{"formula": "the reaction Al(CH3CH(CH3)O)* → Al* + CH3CH(CH3)O* on Al-terminated γ-TiAl(110)", "xc": "rev-vdW-DF2", "remark": "the saddle has no imaginary mode on a rigid slab", "length of the breaking Al-O bond in the transition state [Å]": 3.00, "q_Bader(ads) at the TS [e]": -1.49, "zero-point energy contribution to the forward activation barrier [eV]": -0.02}
{"formula": "reaction Al(hfac)I* → AlI* + hfac* on Al-terminated θ-CuAl2(001)", "case": "hfac: hexafluoroacetylacetonate", "xc": "rev-vdW-DF2", "remark": "the saddle has no imaginary mode on a rigid slab", "length of the breaking Al-O bond in the transition state [Å]": 3.12, "q_Bader(ads) at the TS [e]": -2.82, "zero-point energy contribution to the forward activation barrier [eV]": 0.00}
{"formula": "acetylacetonate-loss step Al(C5H7O2)Cl2* → AlCl2* + C5H7O2* on NiAl(110) (mixed Al/Ni termination)", "case": "acac: acetylacetonate", "xc": "rev-vdW-DF2", "length of the breaking Al-O bond in the transition state [Å]": 2.50, "transition-state imaginary-mode wavenumber with immobile slab atoms, sign dropped [cm-1]": 141, "q_Bader(ads) at the TS [e]": -0.67, "zero-point energy contribution to the forward activation barrier [eV]": -0.04}
{"formula": "surface step [AlH(acac)]_ads → [AlH]_ads + [acac]_ads on the Al/Rh-terminated (110) facet of RhAl", "case": "acac: acetylacetonate", "xc": "rev-vdW-DF2", "remark": "the saddle has no imaginary mode on a rigid slab; DFT didn't follow the whole path", "length of the breaking Al-O bond in the transition state [Å]": 2.58, "q_Bader(ads) at the TS [e]": -0.84, "zero-point energy contribution to the forward activation barrier [eV]": -0.10}
{"formula": "the reaction Al(acac)* → Al* + acac* on Al/Ir-terminated IrAl(110)", "case": "acac: acetylacetonate", "xc": "rev-vdW-DF2", "length of the breaking Al-O bond in the transition state [Å]": 3.12, "transition-state imaginary-mode wavenumber with immobile slab atoms, sign dropped [cm-1]": 109, "q_Bader(ads) at the TS [e]": 0.35, "zero-point energy contribution to the forward activation barrier [eV]": -0.07}